Simulation summary

| Crystal | System | Functional | Remark | Mean static dielectric constant at fixed strain | Static relative permittivity ε_r along the long axis a at constant strain | Constant-strain static dielectric constant, b-axis component | Clamped static relative permittivity along the polar axis c |
|---|---|---|---|---|---|---|---|
| polar orthorhombic (Pca21) Hf0.25Zr0.75O2 with Ga on 12.5% of the cation sites and compensating vacancies on 3.12% of the O sites | stress-free, one quasi-random Zr21Hf7Ga4O62 cell | DFT-PBEsol | the polar phase is strongly distorted | 29.0 | 21.5 | 29.1 | 36.3 |